1. Si dangling bond (backed by three N) near the interface of SiO2 on Si3N4 (model 2), 2.4 Å into the amorphous Si3N4 from interface 2: HISS (remark: one site in one model; the same calculation in HSE06 missed its lab check) +1/0 CTL referenced to the VBM of amorphous Si$_3$N$_4$ 1.53 eV, 0/-1 CTL referenced to the VBM of amorphous Si$_3$N$_4$ 3.18 eV